Computed values

- SiO2(101) (α-cristobalite) with 4.9 F nm⁻², ligand transfer F* + SnCl4 → Cl* + SnFCl3, which hands Cl to a top Si atom (originally bonded to 3 O and 1 F), 1.63 nm² slab cell: ωB97M-V//r2SCAN+rVV10 (remark: r2SCAN+rVV10 missed its lab check on barriers) ΔE‡ relative to the adsorbed state 1.57 eV, energy of the TS referenced to the separated reactants 1.17 eV, transition-state energy relative to the adsorbed products 0.77 eV, overall energy barrier, desorption included (largest energy rise from any state to any later state) 1.57 eV